DFT results

With RPBE, we obtain for a single Ru adatom on Rh(111) covered by one pseudomorphic Co layer (remark: the same calculation in r2SCAN+rVV10 missed its lab check on metal adatoms; it's partly embedded in the top layer; functionals disagree on its spin; the added element's arrangement is assumed) an adsorption energy from the free atom (negative if bound) of -4.566 eV.
Calculations on the appearance of I⁺ from gaseous ZrOI under electron impact (co-products: ZrO + 2 e⁻) with B2GP-PLYP-D3(BJ)//ωB97X-D3(BJ) (remark: not checked against measurements; includes a large, rough spin-orbit shift; a ground state's spin is unsure) yield a thermochemical threshold energy at 0 K of 13.78 eV.
With a collision-limit estimate on PBE0-D3(BJ) with Lindemann falloff, we obtain for the gas-phase reaction WI3 → WI2 + I (remark: not checked against measurements) a log10 of an upper bound on the rate constant in s⁻¹ (300 °C, in 100 Pa of N2) of -13.3.
Calculations on the reaction Hf(OtBu)4 → Hf(OtBu)3* + OtBu* (Hf(OtBu)4 = tetrakis(tert-butoxo)hafnium) at a full inhibitor layer of ethanol (bound by EtOH → C2H5O* + ½ H2; 4.7 per nm²) on clean Cu(111) surface (surface cell area 1.48 nm², p = 10 Pa) with transition-state theory on r2SCAN+rVV10 (remark: not checked against measurements; the inhibitors move aside, over an unknown barrier; the product can fall back, so it assumes a further step that takes 1 s; with estimated vibrations) yield a log10 of the net rate per site in s⁻¹, ignoring competing reactions (150 °C) of -39.4, a log10 of the net rate per site in s⁻¹, ignoring competing reactions (250 °C) of -34.9 and a log10 of the net rate per site in s⁻¹, ignoring competing reactions (350 °C) of -31.8.
Calculations on an isolated pair of neutral Kr and Nb atoms (lowest electronic state found, the interaction energy over the bare nuclei's repulsion) with scalar-relativistic r2SCAN (remark: not checked against measurements) yield a screening function (1.3 Å apart) of 0.00367, a screening function (1.4 Å apart) of 0.00270, a screening function (1.5 Å apart) of 0.00198, a screening function (1.6 Å apart) of 0.00144, a screening function (1.8 Å apart) of 0.000739 and a screening function (2 Å apart) of 0.000352.
Calculations on the aqueous oxidation of the Ge-Ge bond of Ge(GeH3)(OH)2-GeH3 (a cluster model of germanium) by peracetic acid with HF (multi-step oxidation pathway, 3 extra explicit waters, 1 mol L⁻¹ pre-associated etchant) with ωB97M-V/SMD//B3LYP-D4 (remark: this method missed its lab check; probably too high, as this functional overestimates saddles with a long O-O bond) yield a Gibbs energy of the second transition state relative to the separated reactants (2 Ge-O bonds form, Ge-Ge breaks and O-O breaks, 25 °C) of 95.2 kJ/mol.
With RPBE on r2SCAN+rVV10 geometries, we obtain for a shorted capacitor of polar (Pca21) Hf0.5Zr0.5O2 (001) between Mo-ended MoN(0001) electrodes (8 cation planes thick, ordered alloy, NiAs-type MoN strained to fit the film, abrupt single-domain model, polarization counted from cubic fluorite) (remark: the same calculation in r2SCAN+rVV10 missed its lab check; the electrode is strained by up to 8.1%; includes any change in the interface's bonding) a change in the electron barrier on polarization switching (pointing away from the electrode minus toward it) of -0.71 eV.
Calculations on the reaction Mo(N(CH3)2)4* + O* → Mo(CH3NCH2)(N(CH3)2)3* + OH* on Mo(110) precovered with 4.6 O per nm² (A = 1.75 nm²) with optB88-vdW//rev-vdW-DF2 (remark: the same calculation in rev-vdW-DF2 missed its lab check on clean surfaces' barriers) yield an activation barrier from the separately adsorbed reactants of 1.32 eV.
Calculations on surface-bound CHCC on silicon-terminated NiSi₂(111) with rev-vdW-DF2 yield a net Bader charge on the adsorbate of -1.85 e, a work function change on adsorption (one adsorbate per 1.15 nm²) of -0.21 eV and a highest harmonic wavenumber of the adsorbate of 3121 cm-1.
Calculations on the gas-phase unimolecular decomposition of the SbFBr₂ cation to SbFBr + Br⁺ with ωB97M-V//ωB97X-D3(BJ) (remark: not checked against measurements) yield a dissociation energy at 0 K of 4.39 eV.
With r2SCAN+rVV10, we obtain for polar orthorhombic (Pca21) ZrO₂ ((001)-oriented film, -2% biaxial strain) (remark: not checked against measurements) a computed band gap of 4.4 eV.
With HSE06 on r2SCAN geometries, we obtain for an O atom (bonded to 2 In, 1 Ga and 1 Zn; 3.72 Å from the defect) at an O vacancy (charge +2; the missing O was bonded to 3 In and 1 Zn; nearest metals In at 2.2 Å, In at 2.2 Å, In at 2.4 Å, Zn at 2.9 Å and In at 3.6 Å) in amorphous 2:1:1 indium-gallium-zinc oxide (remark: such values missed their lab check; a learned potential made the glass; includes a lasting rearrangement of the glass) a quadrupole coupling C_Q of ¹⁷O of 1.06 MHz.
Calculations on (cyclopentadienyl)tris(dimethylamido)hafnium adsorbed on amorphous Si2N2O with 1.7 NH2, 3.4 OH and 3.4 NH per nm² (1.18 nm² cell, gas at 10 Pa) with transition-state theory on optB88-vdW//r2SCAN+rVV10 (remark: not checked against measurements; one patch of a glass that a learned potential made; the slab has a lower form) yield a log10 of the equilibrium fractional coverage by the intact molecule, ignoring reactions (250 °C) of -5.3.
Calculations on an O atom (bonded to 1 In and 2 Ga at 1.81 to 2.31 Å) in amorphous In-Ga-Zn oxide (In:Ga:Zn = 1:3:2) (defect-free, quenched sample 4) with DFT-r2SCAN (remark: such values missed their lab check; a learned potential made the glass; the sign means little, as η is near 1) yield a quadrupole coupling C_Q of ¹⁷O of -5.05 MHz and a field-gradient asymmetry η of 0.97.
With DFT-r2SCAN, we obtain for the nitrogen-on-oxygen substitutional defect in amorphous indium-gallium-zinc oxide (In:Ga:Zn molar ratio of 4:1:1) (O site originally coordinated by four In atoms at 2.05, 2.18, 2.26 and 2.46 Å) (remark: a learned potential made the glass; not checked against measurements, and a related check on crystals missed; the RPA puts such levels lower in energy; one site in one model) a transition level below conduction band (+1/-1) of 0.15 eV.
With DFT-PBEsol, we obtain for polar orthorhombic (Pca21) Hf0.5Zr0.5O2 with uncompensated vacancies on 3.12% of the O sites (stress-free, one quasi-random Hf16Zr16O62 cell, single domain, axis 1 the long one and 3 along the polarization as counted from fluorite) (remark: not checked against measurements) an elastic constant C11 of 374 GPa, an elastic constant C22 of 370 GPa, an elastic constant C33 of 339 GPa, an elastic constant C23 of 121 GPa, an elastic constant C13 of 114 GPa and an elastic constant C12 of 152 GPa.
With scalar-relativistic Hartree-Fock, we obtain for a free pair of neutral magnesium and tungsten atoms (ΔE = E_pair − ΣE_atom, lowest electronic state identified) (remark: not checked against measurements; lacks spin-orbit coupling, which matters here) an interaction energy (0.9 Å apart) of 169.8 eV, an interaction energy (1 Å apart) of 113.2 eV, an interaction energy (1.1 Å apart) of 75.88 eV, an interaction energy (1.2 Å apart) of 51.30 eV, an interaction energy (1.3 Å apart) of 35.28 eV and an interaction energy (1.4 Å apart) of 24.91 eV.
Calculations on the reaction Ta(HN(CH3)2)(N(CH3)2)(NH)* → Ta(N(CH3)2)(NH)* + HN(CH3)2* on N-terminated ε-TaN(10-11) with harmonic transition-state theory on r2SCAN+rVV10//rev-vdW-DF2 (remark: the same calculation in rev-vdW-DF2 missed its lab check on barriers) yield a log10 of the forward rate constant in s⁻¹ (200 °C) of 0.4, a log10 of the forward rate constant in s⁻¹ (300 °C) of 3.0, a log10 of the forward rate constant in s⁻¹ (400 °C) of 4.8 and a log10 of the backward rate constant in s⁻¹ (300 °C, per site at unit coverages) of 0.3.
Calculations on an O atom (neighbours Ga at 1.83 Å (which has 4 O), In at 2.08 Å (5 O), In at 2.08 Å (4 O); 2.09 Å from the defect) at an O vacancy holding one H (charge +1; as H on metal; the missing O was bonded to 4 In; nearest metals In at 2.1 Å, In at 2.2 Å, In at 2.3 Å, Ga at 3.3 Å and In at 3.6 Å) in non-crystalline In-Ga oxide of metal composition In:Ga = 1:2 with HSE06 on r2SCAN geometries (remark: such values missed their lab check; a learned potential made the glass) yield a quadrupole coupling C_Q of ¹⁷O of 5.80 MHz and a field-gradient asymmetry η of 0.41.
Calculations on the surface reaction AlH(CH₃)₂Br* + TiBr₃* → Ti(CH₃)Br₃* + AlH(CH₃)Br* on the Al-terminated γ-TiAl(110) surface with harmonic transition-state theory on r2SCAN+rVV10//rev-vdW-DF2 (remark: the same calculation in rev-vdW-DF2 missed its lab check on barriers; a bond is so stretched that an adsorbate may be little more than its pieces; the energy of spin polarization is rev-vdW-DF2's; the path may rise further; the barrier may be far too high, as the path may not begin at the reactant's lowest pose; only an estimate, as no saddle converged; the slab's lower magnetic state isn't used) yield a log10 of the forward rate constant in s⁻¹ (200 °C, per site at unit coverages) of 7.6, a log10 of the forward rate constant in s⁻¹ (300 °C, per site at unit coverages) of 8.3 and a log10 of the forward rate constant in s⁻¹ (400 °C, per site at unit coverages) of 8.8.
With detailed balance with unit sticking on rev-vdW-DF2, we obtain for cyclo[CH₂CH₂CH₂CH₂CHCH]* on Ir(211) (remark: this method missed its lab check on binding energies) a log10 of the desorption rate constant in s⁻¹ (200 °C) of -4.7, a log10 of the desorption rate constant in s⁻¹ (300 °C) of -0.9 and a log10 of the desorption rate constant in s⁻¹ (400 °C) of 1.8.
With DFT-r2SCAN, we obtain for an O atom (bonded to 1 In and 2 Ga; 2.96 Å from the defect) at an O vacancy holding one H (charge +1; as H on metal; the missing O was bonded to 2 In, 1 Ga and 1 Zn; nearest metals Ga at 1.8 Å, Zn at 2.2 Å, In at 2.6 Å, In at 2.8 Å and Ga at 3.3 Å) in a-InGaZnO₄ model prepared by cooling at 270 K/ps (remark: not checked against measurements; a learned potential made the glass; without the cell's charged background, about 0.2 eV higher per unit of positive charge; with the core hole its sign may differ) an initial-state O 1s binding-energy shift (relative to its element's mean in the defect-free film) of 0.48 eV and an initial-state O 1s binding-energy shift (relative to the same atom without the defect) of -0.07 eV.
Calculations on the gas-phase reaction GeF3(OH) → GeF2(OH) + F with PBE0-D3(BJ) yield a bond dissociation enthalpy at 298 K of 504.1 kJ/mol and a reaction entropy at 298 K and 1 bar of 146 J/(mol K).
With transition-state theory on r2SCAN+rVV10, we obtain for the reaction B2H6 → B2H5* + H* on bare Ge(100), with buckled dimers (p(2×2)) (1.28 nm² cell, gas at 10 Pa) (remark: this method missed its lab check on sticking probabilities; a lower path may exist; other bonds change too; the product can fall back, so it assumes a further step that takes 1 s) a log10 of the net rate per site in s⁻¹, ignoring competing reactions (150 °C) of -0.2, a log10 of the net rate per site in s⁻¹, ignoring competing reactions (250 °C) of 0.1, a log10 of the net rate per site in s⁻¹, ignoring competing reactions (350 °C) of -1.0 and a log10 of the net rate per site in s⁻¹, ignoring competing reactions (450 °C) of -2.4.
Calculations on Y_Mo point defect in suspended monolayer 2H-MoS₂ with rev-vdW-DF2 (remark: a further charge may be stable) yield a most stable charge with Fermi level in mid gap of -1 e.
With rev-vdW-DF2//r2SCAN+rVV10, we obtain for the reaction SiH2(g) → SiH2* (addition to dangling bonds; the Si atom bridges the two sites) at two neighbouring atoms of a step's edge (bare C and bare C) on bilayer-stepped 4H-SiC(0001), otherwise H-saturated (surface supercell of 2.62 nm²) (remark: r2SCAN+rVV10 missed its lab check on barriers; a lower path may exist; a spin crossing wasn't calculated) an activation barrier (from the adsorbed state) of 0.02 eV and a reverse barrier of 0.42 eV.
Calculations on the reaction IrCl(CO)3* + SiH3* → Ir(CO)3* + SiH3Cl* on Si-terminated IrSi(011) (axes b < a < c) with rev-vdW-DF2 (remark: this method puts whole depositions too far uphill) yield a reaction energy (each species adsorbed separately) of 0.76 eV.
Calculations on gaseous MnO2F⁻ (quartet, anion of: fluorodioxomanganese) with ωB97X-D3(BJ) (remark: a ground state's spin is unsure) yield a harmonic wavenumber (mode 1 of 6 in ascending order) of 202 cm-1, a harmonic wavenumber (mode 2 of 6 in ascending order) of 226 cm-1, a harmonic wavenumber (mode 3 of 6 in ascending order) of 314 cm-1, a harmonic wavenumber (mode 4 of 6 in ascending order) of 598 cm-1, a harmonic wavenumber (mode 5 of 6 in ascending order) of 960 cm-1 and a harmonic wavenumber (mode 6 of 6 in ascending order) of 968 cm-1.
Calculations on a F–vacancy defect pair (F_O–V_Si) in quartz (silica) in P3₂21, No. 154 (lowest-energy configuration for each charge state) with DD-r2SCAN (remark: depends on the cell's size; not checked against measurements) yield a pressure coefficient of the transition level's height above the valence band (0/-1) of -9 meV/GPa and a pressure coefficient of the transition level's depth below the conduction band (0/-1) of 138 meV/GPa.
Calculations on the reaction SiH3CH3(g) → SiH2CH3* + H* (dissociative adsorption) at the two atoms of one dimer (bare Si and bare Si) on clean Si(001)-2×1, with one Sb atom just under the site (2.36 nm² cell) with r2SCAN+rVV10 yield a Si-Si distance at the transition state (a bond that the reaction forms) of 2.75 Å, a H-Si distance at the transition state (a bond that the reaction forms) of 1.58 Å, a Si-H distance at the transition state (a bond that the reaction breaks) of 1.79 Å and a lower bound on the transition state's imaginary frequency of 175 cm-1.
Calculations on outward diffusion of N at the Si-terminated MnP-type RhSi(011) surface (axes b < a < c, 1.3 N atoms/nm², from its most stable site 2.15 to 4.3 Å deep to that up to 2.15 Å deep) with r2SCAN+rVV10 on rescaled rev-vdW-DF2 geometries (remark: not checked against measurements; a whole plane shifted sideways, so it may depend on the slab's size) yield an overall barrier (without zero-point energy) of 1.25 eV.
With DFT-r2SCAN, we obtain for the 10 non-hydroxyl O atoms (those within 4 Å of the defect) at interstitial H (charge -1; as a hydroxyl; nearest metals Zn at 2.4 Å, Zn at 2.4 Å, Zn at 2.6 Å, Zn at 2.6 Å and Zn at 2.7 Å) in non-crystalline Ga-Zn oxide of metal composition Ga:Zn = 1:5 (remark: not checked against measurements; a learned potential made the glass; metals trap two of the electrons, and in HSE06 such forms are almost never as stable as charge +1; includes a lasting rearrangement of the glass; without the cell's charged background, about 0.2 eV higher per unit of positive charge) a mean initial-state O 1s binding-energy shift (relative to the same atoms without the defect) of -0.16 eV.